| Formula | System | Functional | Remark | Energy relative to the wurtzite film [meV per formula unit] |
|---|---|---|---|---|
| layered hexagonal (held flat) AlN with Mg on 8.33% of the cation sites and Ti on 8.33% of the cation sites | clamped to the wurtzite phase's (0001) plane at 0% biaxial strain, one quasi-random Al40Mg4Ti4N48 cell | r²SCAN+rVV10 | not checked against measurements | 318.7 |